First-principles data

Compound, Symmetry, Case, Method, Remark, Result
one added water molecule (whole or as two hydroxyls) in amorphous Ga-Zn oxide (Ga:Zn = 1:1), -, "at a site beside a void where it rests at charge 0 as two hydroxyls, with O bonded to Zn at 2.10 Å, Zn at 2.16 Å, Ga at 2.16 Å, and O bonded to Ga at 1.88 Å, Zn at 2.17 Å, Zn at 2.44 Å, Fermi level at the conduction band minimum, against water vapour", r2SCAN, "a learned potential made the glass; not checked against measurements, and a related check on crystals missed; without dispersion; one site in one model", defect formation energy E^f[X^q] for q = 0 -1.20 eV
InGaZnO4 in the amorphous phase, -, "O atom (bonded to 2 Ga and 2 Zn; 4.00 Å from the defect) at an O vacancy holding one H (charge -1; as H on metal; the missing O was bonded to 2 In, 1 Ga and 1 Zn; nearest metals Zn at 1.6 Å, Ga at 2.2 Å, In at 2.4 Å, Ga at 3.1 Å and In at 3.3 Å)", r2SCAN, "not checked against measurements; a learned potential made the glass; metals trap two of the electrons, and in HSE06 such forms are almost never as stable as charge +1; without the cell's charged background, about 0.2 eV higher per unit of positive charge; with the core hole its sign may differ", O 1s XPS binding energy shift (initial-state approximation) referenced to the mean of all O sites in the defect-free film -0.13 eV; change in the atom's initial-state O 1s binding energy on introducing the defect 0.15 eV
the reaction SiCl3N(CH3)2* → N(CH3)2* + SiCl3* on Si-terminated C49-TiSi2(021) (axes a < c < b), -, -, r²SCAN+rVV10//rev-vdW-DF2, not checked against measurements, "energy change of the surface reaction, each species adsorbed on its own -0.87 eV"
TiC, Fm-3m, "Ni migration by the vacancy mechanism, on C's site, paired with a vacancy of C", RPBE on r²SCAN geometries, the same calculation in r2SCAN missed its lab check, activation energy for diffusion with a frozen-in vacancy concentration 1.92 eV